{"formula": "amorphous In-Ga-Zn oxide (In:Ga:Zn = 1:3:2)", "case": "O atom (bonded to 1 In, 1 Ga and 2 Zn; 3.05 Å from the defect) at an O vacancy (charge +2; the missing O was bonded to 1 In and 2 Ga; nearest metals In at 2.2 Å, Ga at 2.4 Å, Ga at 2.8 Å, Ga at 2.9 Å and Zn at 3.0 Å)", "xc": "DFT-r2SCAN", "remark": "such values missed their lab check; a learned potential made the glass", "quadrupole coupling C_Q of ¹⁷O [MHz]": 1.98, "field-gradient asymmetry η": 0.62}
{"formula": "a-In-Ga-O (cation ratio In:Ga = 1:1)", "case": "O atom (bonded to 2 In and 1 Ga; 2.14 Å from the defect) at interstitial H (charge -1; as a hydroxyl; nearest metals In at 2.4 Å, Ga at 2.6 Å, In at 2.8 Å, Ga at 3.1 Å and Ga at 3.3 Å)", "xc": "DFT-r2SCAN", "remark": "such values missed their lab check; a learned potential made the glass; metals trap two of the electrons, and in HSE06 such forms are almost never as stable as charge +1", "quadrupole coupling C_Q of ¹⁷O [MHz]": 4.85, "field-gradient asymmetry η": 0.77}
{"formula": "amorphous In-Ga-Zn oxide (In:Ga:Zn = 3:2:1)", "case": "O atom (bonded to 2 In, 1 Ga and 1 Zn; 2.72 Å from the defect) at interstitial H (charge -1; as H on metal; nearest metals In at 1.8 Å, In at 1.9 Å, Ga at 2.9 Å, Ga at 3.0 Å and Ga at 3.1 Å)", "xc": "DFT-r2SCAN", "remark": "such values missed their lab check; a learned potential made the glass; usually not the lowest form at this charge; includes a lasting rearrangement of the glass", "quadrupole coupling C_Q of ¹⁷O [MHz]": -2.62, "field-gradient asymmetry η": 0.61}
{"formula": "amorphous In-Ga-Zn oxide (In:Ga:Zn = 2:3:1)", "case": "O atom (bonded to 1 In, 2 Ga and 1 Zn; 3.13 Å from the defect) at an O vacancy holding one H (charge +1; as H on metal; the missing O was bonded to 1 In and 2 Ga; nearest metals Ga at 1.6 Å, In at 2.5 Å, Ga at 2.8 Å, Ga at 2.8 Å and In at 3.2 Å)", "xc": "DFT-r2SCAN", "remark": "such values missed their lab check; a learned potential made the glass; includes a lasting rearrangement of the glass", "quadrupole coupling C_Q of ¹⁷O [MHz]": 2.87, "field-gradient asymmetry η": 0.51}
{"formula": "a-In-Zn-O (cation ratio In:Zn = 2:1)", "case": "O atom (bonded to 2 In and 2 Zn; to 2 In and 1 Zn without the defect; 3.05 Å from the defect) at an O vacancy holding one H (charge -1; as H on metal; the missing O was bonded to 3 In and 1 Zn; nearest metals In at 1.9 Å, In at 2.1 Å, In at 2.6 Å, Zn at 2.7 Å and In at 2.9 Å)", "xc": "LAK on r2SCAN geometries", "remark": "such values missed their lab check; a learned potential made the glass; it may ionize in a larger cell; metals trap two of the electrons, and in HSE06 such forms are almost never as stable as charge +1", "quadrupole coupling C_Q of ¹⁷O [MHz]": 3.53}
{"formula": "amorphous InGaZnO_x (In/Ga/Zn molar ratio 2/1/3)", "case": "O atom (bonded to 2 In and 1 Zn; 3.12 Å from the defect) at an O vacancy (charge +2; the missing O was bonded to 2 In and 1 Zn; nearest metals Zn at 2.1 Å, In at 2.4 Å, In at 2.8 Å, Zn at 3.1 Å and Zn at 3.1 Å)", "xc": "HSE06 on r2SCAN geometries", "remark": "such values missed their lab check; a learned potential made the glass; includes a lasting rearrangement of the glass", "quadrupole coupling C_Q of ¹⁷O [MHz]": 5.52}
{"formula": "a-In-Ga-O (cation ratio In:Ga = 1:5)", "case": "O atom (bonded to 1 In and 1 Ga at 1.79 to 2.06 Å), defect-free, quenched sample 4", "xc": "r2SCAN with semicore states", "remark": "such values missed their lab check; a learned potential made the glass", "quadrupole coupling C_Q of ¹⁷O [MHz]": 5.55}
{"formula": "amorphous In-Ga oxide (In:Ga = 2:1)", "case": "O atom (bonded to 2 In and 1 Ga; 2.68 Å from the defect) at interstitial H (charge -1; as a hydroxyl; nearest metals Ga at 2.3 Å, Ga at 2.4 Å, In at 2.6 Å, In at 2.8 Å and Ga at 3.0 Å)", "xc": "HSE06 on r2SCAN geometries", "remark": "such values missed their lab check; a learned potential made the glass; it may ionize in a larger cell; metals trap two of the electrons, and in HSE06 such forms are almost never as stable as charge +1; includes a lasting rearrangement of the glass", "quadrupole coupling C_Q of ¹⁷O [MHz]": 5.50}
{"formula": "amorphous InGaZnO_x (In/Ga/Zn molar ratio 1/2/1)", "case": "O atom (neighbours In at 2.12 Å (which has 5 O), In at 2.18 Å (5 O), In at 2.19 Å (5 O), In at 2.23 Å (6 O); 2.71 Å from the defect) at an O vacancy (charge +2; the missing O was bonded to 2 In, 1 Ga and 1 Zn; nearest metals In at 2.3 Å, In at 2.5 Å, Ga at 2.5 Å, Zn at 2.5 Å and In at 3.3 Å)", "xc": "LAK on r2SCAN geometries", "remark": "such values missed their lab check; a learned potential made the glass", "quadrupole coupling C_Q of ¹⁷O [MHz]": -1.36, "field-gradient asymmetry η": 0.36}
{"formula": "amorphous In-Ga oxide (In:Ga = 3:1)", "case": "O atom (bonded to 4 In; 3.47 Å from the defect) at an O vacancy holding one H (charge -1; as H on metal; the missing O was bonded to 3 In and 1 Ga; nearest metals In at 2.1 Å, In at 2.2 Å, Ga at 2.5 Å, In at 2.7 Å and In at 3.6 Å)", "xc": "LAK on r2SCAN geometries", "remark": "such values missed their lab check; a learned potential made the glass; it may ionize in a larger cell; metals trap two of the electrons, and in HSE06 such forms are almost never as stable as charge +1", "quadrupole coupling C_Q of ¹⁷O [MHz]": -0.80}
{"formula": "a-Ga-Zn-O (cation ratio Ga:Zn = 1:5)", "case": "O atom (bonded to 2 Ga and 1 Zn; 3.46 Å from the defect) at an O vacancy (charge +2; the missing O was bonded to 2 Ga and 1 Zn; nearest metals Ga at 1.9 Å, Zn at 2.2 Å, Zn at 3.3 Å, Zn at 3.5 Å and Zn at 3.5 Å)", "xc": "LAK on r2SCAN geometries", "remark": "such values missed their lab check; a learned potential made the glass; includes a lasting rearrangement of the glass", "quadrupole coupling C_Q of ¹⁷O [MHz]": 4.93}
{"formula": "a-In-Zn-O (cation ratio In:Zn = 1:2)", "case": "O atom (bonded to 3 In and 1 Zn; to 2 In and 2 Zn without the defect; 2.63 Å from the defect) at interstitial H (charge -1; as H on metal; nearest metals Zn at 1.9 Å, In at 1.9 Å, Zn at 1.9 Å, Zn at 3.2 Å and Zn at 3.2 Å)", "xc": "HSE06 on r2SCAN geometries", "remark": "such values missed their lab check; a learned potential made the glass; usually not the lowest form at this charge; includes a lasting rearrangement of the glass", "quadrupole coupling C_Q of ¹⁷O [MHz]": 2.11}
{"formula": "a-In-Ga-O (cation ratio In:Ga = 1:2)", "case": "O atom (bonded to 3 In and 1 Ga; 3.24 Å from the defect) at an O vacancy holding one H (charge +1; as H on metal; the missing O was bonded to 1 In and 2 Ga; nearest metals Ga at 1.7 Å, In at 2.2 Å, Ga at 2.4 Å, In at 3.2 Å and Ga at 3.6 Å)", "xc": "LAK on r2SCAN geometries", "remark": "such values missed their lab check; a learned potential made the glass", "quadrupole coupling C_Q of ¹⁷O [MHz]": 2.77}
{"formula": "a-InGaZnO4 (low density, 4.75 g/cc)", "case": "O atom (bonded to 3 In; 3.02 Å from the defect) at an O vacancy holding two H (charge 0; as two H on metals; the missing O was bonded to 2 In, 1 Ga and 1 Zn; nearest metals In at 2.0 Å, Ga at 2.3 Å, Zn at 2.6 Å, In at 2.6 Å and Zn at 3.5 Å)", "xc": "DFT-r2SCAN", "remark": "such values missed their lab check; a learned potential made the glass; includes a lasting rearrangement of the glass", "quadrupole coupling C_Q of ¹⁷O [MHz]": 5.39, "field-gradient asymmetry η": 0.64}
{"formula": "amorphous In-Ga-Zn oxide (In:Ga:Zn = 10:1:1)", "case": "O atom (bonded to 2 In and 2 Zn at 2.01 to 2.20 Å), defect-free, quenched sample 6", "xc": "LAK on r2SCAN geometries", "remark": "such values missed their lab check; a learned potential made the glass; the sign means little, as η is near 1", "quadrupole coupling C_Q of ¹⁷O [MHz]": 2.28}
{"formula": "a-Ga-Zn-O (cation ratio Ga:Zn = 5:1)", "case": "O atom (bonded to 3 Ga at 1.80 to 2.25 Å), defect-free, quenched sample 6", "xc": "LAK on r2SCAN geometries", "remark": "such values missed their lab check; a learned potential made the glass", "quadrupole coupling C_Q of ¹⁷O [MHz]": 4.58}
{"formula": "amorphous InGaZnO_x (In/Ga/Zn molar ratio 1/1/2)", "case": "O atom (bonded to 1 Ga and 2 Zn; 3.71 Å from the defect) at an O vacancy with one H 4.3 Å away (charge -1; as H on metal; the missing O was bonded to 2 In and 2 Zn; the metals nearest to the vacant site are In at 1.7 Å, Zn at 1.9 Å, Zn at 2.0 Å, Zn at 2.6 Å and Zn at 3.3 Å)", "xc": "HSE06 on r2SCAN geometries", "remark": "such values missed their lab check; a learned potential made the glass; it may ionize in a larger cell; metals trap two of the electrons, and in HSE06 such forms are almost never as stable as charge +1; includes a lasting rearrangement of the glass", "quadrupole coupling C_Q of ¹⁷O [MHz]": 4.42}
{"formula": "amorphous InGaZnO_x (In/Ga/Zn molar ratio 3/1/1)", "case": "O atom (bonded to 1 In, 1 Ga and 1 Zn; 3.38 Å from the defect) at an O vacancy holding one H (charge -1; as H on metal; the missing O was bonded to 2 In and 1 Ga; nearest metals In at 2.0 Å, Ga at 2.2 Å, In at 2.3 Å, In at 3.4 Å and Ga at 3.6 Å)", "xc": "DFT-r2SCAN", "remark": "such values missed their lab check; a learned potential made the glass; metals trap two of the electrons, and in HSE06 such forms are almost never as stable as charge +1", "quadrupole coupling C_Q of ¹⁷O [MHz]": 5.29, "field-gradient asymmetry η": 0.76}
{"formula": "a-Ga-Zn-O (cation ratio Ga:Zn = 1:1)", "case": "O atom (bonded to 2 Ga and 1 Zn; 3.25 Å from the defect) at an O vacancy (charge 0; the missing O was bonded to 2 Ga and 1 Zn; nearest metals Ga at 1.4 Å, Zn at 1.8 Å, Ga at 2.0 Å, Zn at 3.1 Å and Zn at 3.2 Å)", "xc": "DFT-r2SCAN", "remark": "such values missed their lab check; a learned potential made the glass", "quadrupole coupling C_Q of ¹⁷O [MHz]": -3.26, "field-gradient asymmetry η": 0.83}
{"formula": "amorphous InGaZnO_x (In/Ga/Zn molar ratio 4/1/1)", "case": "O atom (bonded to 3 In and 1 Zn; 2.73 Å from the defect) at an O vacancy holding two H (charge +2; as one H on metal and a hydroxyl; the missing O was bonded to 3 In; nearest metals In at 2.1 Å, In at 2.1 Å, In at 2.2 Å, In at 3.0 Å and In at 3.5 Å)", "xc": "DFT-r2SCAN", "remark": "such values missed their lab check; a learned potential made the glass; the structure isn't a minimum in HSE06", "quadrupole coupling C_Q of ¹⁷O [MHz]": -1.58, "field-gradient asymmetry η": 0.11}
{"formula": "amorphous In-Zn oxide (In:Zn = 1:1)", "case": "O atom (bonded to 1 In and 3 Zn; 3.59 Å from the defect) at an O vacancy (charge +2; the missing O was bonded to 1 In and 2 Zn; nearest metals Zn at 2.0 Å, Zn at 2.1 Å, In at 2.2 Å, Zn at 3.4 Å and Zn at 3.6 Å)", "xc": "HSE06 on r2SCAN geometries", "remark": "such values missed their lab check; a learned potential made the glass", "quadrupole coupling C_Q of ¹⁷O [MHz]": 3.43}
{"formula": "a-Ga-Zn-O (cation ratio Ga:Zn = 2:1)", "case": "O atom (bonded to 1 Ga and 2 Zn; 3.86 Å from the defect) at an O vacancy with one H 2.0 Å away (charge -1; as H on metal; the missing O was bonded to 2 Ga and 2 Zn; the metals nearest to the vacant site are Ga at 1.5 Å, Zn at 1.6 Å, Ga at 2.0 Å, Zn at 2.7 Å and Zn at 2.8 Å)", "xc": "LAK on r2SCAN geometries", "remark": "such values missed their lab check; a learned potential made the glass; metals trap two of the electrons", "quadrupole coupling C_Q of ¹⁷O [MHz]": 4.89}
{"formula": "amorphous InGaZnO_x (In/Ga/Zn molar ratio 3/1/2)", "case": "O atom (bonded to 2 In and 2 Zn; 3.07 Å from the defect) at an O vacancy holding two H (charge +2; as one H on metal and a hydroxyl; the missing O was bonded to 1 In and 2 Zn; nearest metals Zn at 1.9 Å, Zn at 2.0 Å, In at 2.1 Å, In at 3.3 Å and Ga at 3.4 Å)", "xc": "HSE06 on r2SCAN geometries", "remark": "such values missed their lab check; a learned potential made the glass", "quadrupole coupling C_Q of ¹⁷O [MHz]": 2.81}
{"formula": "a-In-Zn-O (cation ratio In:Zn = 1:3)", "case": "O atom (bonded to 2 In and 2 Zn; 3.25 Å from the defect) at interstitial H (charge -1; as H on metal; nearest metals Zn at 1.6 Å, Zn at 1.7 Å, In at 3.0 Å, Zn at 3.0 Å and In at 3.1 Å)", "xc": "DFT-r2SCAN", "remark": "such values missed their lab check; a learned potential made the glass; the structure isn't a minimum in HSE06; usually not the lowest form at this charge", "quadrupole coupling C_Q of ¹⁷O [MHz]": 3.92, "field-gradient asymmetry η": 0.21}
{"formula": "amorphous InGaZnO_x (In/Ga/Zn molar ratio 1/4/1)", "case": "O atom (bonded to 2 Ga and 1 Zn at 1.79 to 1.97 Å), defect-free, quenched sample 6", "xc": "LAK on r2SCAN geometries", "remark": "such values missed their lab check; a learned potential made the glass; the sign means little, as η is near 1", "quadrupole coupling C_Q of ¹⁷O [MHz]": -3.67}
{"formula": "a-In-Zn-O (cation ratio In:Zn = 5:1)", "case": "O atom (bonded to 4 In; 3.31 Å from the defect) at an O vacancy holding one H (charge +1; as H on metal; the missing O was bonded to 3 In; nearest metals In at 1.9 Å, In at 2.0 Å, In at 2.1 Å, In at 3.6 Å and In at 3.7 Å)", "xc": "HSE06 on r2SCAN geometries", "remark": "such values missed their lab check; a learned potential made the glass", "quadrupole coupling C_Q of ¹⁷O [MHz]": -2.67}
{"formula": "amorphous In-Ga-Zn oxide (In:Ga:Zn = 2:1:2)", "case": "O atom (bonded to 1 In and 3 Zn; 3.81 Å from the defect) at interstitial H (charge +1; as a hydroxyl; nearest metals In at 2.6 Å, Zn at 2.7 Å, In at 2.7 Å, Ga at 2.7 Å and In at 3.0 Å)", "xc": "HSE06 on r2SCAN geometries", "remark": "such values missed their lab check; a learned potential made the glass", "quadrupole coupling C_Q of ¹⁷O [MHz]": -1.87}
{"formula": "amorphous In2O3 (a-In2O3)", "case": "O atom (bonded to 4 In; 3.28 Å from the defect) at an O vacancy with one H 3.3 Å away (charge -1; as H on metal; the missing O was bonded to 3 In; the metals nearest to the vacant site are In at 1.4 Å, In at 1.9 Å, In at 2.3 Å, In at 3.1 Å and In at 3.8 Å)", "xc": "HSE06 on r2SCAN geometries", "remark": "such values missed their lab check; a learned potential made the glass; metals trap two of the electrons, and in HSE06 such forms are almost never as stable as charge +1", "quadrupole coupling C_Q of ¹⁷O [MHz]": 4.12}